First-principles data

| crystal | symmetry | case | functional | remark | defect formation energy [eV] |
|---|---|---|---|---|---|
| trigonal Ga6N5P | P3m1 | point defect Li_i^{×}, supercell size: 36 atoms, reference: pure elements | AM05 | doubtful: it includes the strain energy of another functional's geometry | 1.38 |
| cubic MnPtSb | F-43m | point defect V_Pt^{×}, supercell size: 24 atoms, reference: pure elements | r²SCAN | doubtful: it includes the strain energy of another functional's geometry | 2.15 |
| NbWS2Se2 | - | neutral Se vacancy (next to 2 Nb and 1 W) in a sheet, 36-atom cell, from the pure elements | r²SCAN | doubtful: it includes the strain energy of another functional's geometry | 2.36 |
| orthorhombic TiGeO4 | Cmmm | point defect V_O^{×} (next to 2 Ge and 1 Ti), supercell size: 24 atoms, reference: pure elements | LDA | doubtful: it includes the strain energy of another functional's geometry | 4.58 |